First-principles data

α-cristobalite SiO2(101) surface with 4.9 single silanol groups/nm², reaction O-NbF4* + H2O → O-NbF3(OH)* + HF (co-reactant's ligand exchange; following O-H* + NbF5 → O-NbF4* + HF; the grafted Nb is bonded to one O and one OH of the surface), periodic cell with a 1.63 nm² cross section; rev-vdW-DF2//r2SCAN+rVV10 (remark: not checked against measurements); ΔE_ads of the pre-reaction complex (negative when bound) -0.90 eV; final-state energy with the by-product desorbed, referenced to the isolated reactants 0.43 eV; final-state energy with the by-product desorbed, referenced to the isolated reactants (best site found) 0.18 eV; energy change on going from infinitely separated reactants to surface-bound products, before any desorb -0.08 eV; energy cost of releasing the product molecule from the surface into the gas phase 0.51 eV
hydrogen-passivated Si(100)-2×1 surface with one hydrogen atom on each dimer atom, etch step (*Si)2(*SiH)Si• + BCl3(g) → (*Si)2(*SiH)SiCl + BCl2(g) (the dangling bond taking Cl from BCl3), periodic slab with a lateral area of 1.18 nm²; HSE06-D3(BJ)//r2SCAN+rVV10 with a ωB97M-V cluster correction (remark: not checked against measurements); ΔE_ads prior to reaction (< 0 when bound) -0.45 eV; ΣE(isolated products) − ΣE(isolated reactants) 0.87 eV; final-state energy relative to the separated reactants (products still adsorbed) 0.63 eV; energy required to desorb the volatile reaction product 0.24 eV
clean Ge(111)-2×2 with adatoms, reaction PH2C(CH3)3(g) → PH2* + C(CH3)3* (dissociative adsorption; PH2 goes to the Ge rest atom and C(CH3)3 to the Ge adatom) at an adatom and the nearest rest atom (bare Ge and bare Ge), 1.66 nm² cell; r2SCAN+rVV10 (remark: not checked against measurements); adsorption energy of the reactant before it reacts (negative values mean binding) -0.82 eV